DFT results

Formula & Case & Theory & Remark & Mo Bader charge (ground state) [e] & Bader atomic charge q(Mo) in the core-hole final state, hole charge counted [e] & Spread of initial-state Mo 3d5/2 binding-energy shifts over like sites (maximum minus minimum) [eV] \\
\hline
clean Mo(110) surface & surface Mo atom (bonded to H and 10 Mo, and to C of the adsorbate; level with the adsorbate-free surface's top heavy atom; one of 3 alike) beside intact adsorbed Hf(MeCp)2Me(OMe), surface coverage 0.65 nm⁻² & r²SCAN on r²SCAN+rVV10 geometries & partly dissociated, with a bond stretched by over 18%; at best metastable, as a reacted form is lower & 0.10 & -0.34 & 0.15 \\